Simulation summary

reaction Ru(C6H6)(tmm)* → Ru(tmm)* + C6H6* on Ru(0001) precovered with 7.5 CO per nm², 1.59 nm² cell, tmm: trimethylenemethane
functional: harmonic transition-state theory on optB88-vdW//rev-vdW-DF2
remark: the same calculation in rev-vdW-DF2 missed its lab check on clean surfaces' barriers; any barrier to entering the layer is left out; DFT didn't follow the whole path; may be too fast, as any rise to the separated fragments isn't counted
log10 of the reaction probability per collision from the gas (300 °C, if the layer doesn't block it): 0.0

reaction Mo(PhMe)2* → Mo(PhMe)* + PhMe* on Mo(110) precovered with 9.1 NH per nm², slab area 1.75 × 10⁻¹⁴ cm² per cell
functional: harmonic transition-state theory on optB88-vdW//rev-vdW-DF2
remark: the same calculation in rev-vdW-DF2 missed its lab check on clean surfaces' barriers; the layer has a lower arrangement that the search missed; the path may rise further; any barrier to entering the layer is left out; only an estimate, as no saddle converged; may be too fast, as any rise to the separated fragments isn't counted
log10 of the reaction probability per collision from the gas (300 °C, if the layer doesn't block it): -3.8

reaction Si2H6* → 2 SiH3* on Rh(111) precovered with 2.5 Me-amd per nm², 1.57 nm² cell, Me-amd: N,N'-dimethylacetamidinate
functional: harmonic transition-state theory on rev-vdW-DF2
remark: this method missed its lab check on clean surfaces' barriers; the path may rise further; only an estimate, as no saddle converged; further bonds break past the saddle
log10 of the reaction probability per collision from the gas (300 °C, if the layer doesn't block it): -1.7

surface reaction MoO₂Cl₂* → MoO₂Cl* + Cl* on silicon-terminated tetragonal MoSi₂(112) precovered with 6.5 CH₃/nm², slab area 1.24 × 10⁻¹⁴ cm² per cell
functional: harmonic transition-state theory on RPBE//rev-vdW-DF2
remark: the layer has a lower arrangement that the search missed; the surface itself rearranges; the layer rearranges into a higher form than its reference, and a lower one may exist; may include a further rebuilding of the surface; may be too fast, as any rise to the separated fragments isn't counted
log10 of the reaction probability per collision from the gas (300 °C, if the layer doesn't block it): -8.0